Calculated properties

compound & space group & theory & result \\
\hline
GeNaSe3V & P21/m, monoclinic & r2SCAN+rVV10 & average spin moment per V atom including induced moments 2 μ_B \\
FeMo3S4 & P-1, triclinic & r²SCAN & average spin moment per Fe atom including induced moments 4 μ_B \\
LiMnO2 & Pmmn & r²SCAN & average spin moment per Mn atom including induced moments 3.89 μ_B \\
Cl3MoS & C2/c, monoclinic & r2SCAN+U+rVV10 & average spin moment per Mo atom including induced moments 2 μ_B \\
NaBaCrCl6 & P312 & r2SCAN+U+rVV10 & average spin moment per Cr atom including induced moments 3 μ_B \\
Pb2CoWO6 & C2/m & r2SCAN+U & average spin moment per Co atom including induced moments 3 μ_B \\
CuLaO3Rb & C2/m, monoclinic & r²SCAN & average spin moment per Cu atom including induced moments 0.57 μ_B \\
CoLa2O8Ru & P-1, triclinic & r2SCAN+U & average spin moment per Co atom including induced moments 2 μ_B; average spin moment per Ru atom including induced moments 1 μ_B \\
Ca2Ir3Mg & P63/mmc, hexagonal & r²SCAN & average spin moment per Ir atom including induced moments 0.16 μ_B \\
Ba3Ti2VO8 & P-3m1 & r2SCAN+U & average spin moment per V atom including induced moments 3 μ_B \\
MgPt2V & P4/mmm, tetragonal & r²SCAN & average spin moment per V atom including induced moments 1.7 μ_B \\
AlCrO6Sc2 & R3, rhombohedral & r2SCAN+U & average spin moment per Cr atom including induced moments 3 μ_B \\
NiO8S2Sr & R-3, rhombohedral & r2SCAN+U & average spin moment per Ni atom including induced moments 2 μ_B \\
FeNiO5P & Pnma, orthorhombic & r2SCAN+U & average spin moment per Ni atom including induced moments 2 μ_B; average spin moment per Fe atom including induced moments 5 μ_B \\
F8H2PdRb & P-1, triclinic & r²SCAN & average spin moment per Pd atom including induced moments 1 μ_B \\
FeMg30NiO32 & P4/mmm, tetragonal & r²SCAN & average spin moment per Ni atom including induced moments 1.93 μ_B; average spin moment per Fe atom including induced moments 3.92 μ_B \\